| Compound | Space group | Functional | Result |
|---|---|---|---|
| tetragonal As2Ca2Rh5Zn | P4/mbm | r2SCAN | 4d-projected electron count per Rh site in the occupied bands 8.5; Rh 4d-band center vs. E_F (occupied states) -2.52 eV; 3d-projected electron count per Zn site in the occupied bands 10; Zn 3d-band center vs. E_F (occupied states) -7.03 eV; 4s-projected electron count per As site in the occupied bands 1.6; As 4s-band center vs. E_F (occupied states) -12.76 eV |
| KGeTaS5 | P-1 | r2SCAN | 3p-projected electron count per K site in the occupied bands 6.0; occupied K 3p band center relative to the valence band maximum -13.00 eV; 4s-projected electron count per Ge site in the occupied bands 1.2; occupied Ge 4s band center relative to the valence band maximum -9.61 eV; 4p-projected electron count per Ge site in the occupied bands 2.2; 5d-projected electron count per Ta site in the occupied bands 3.5 |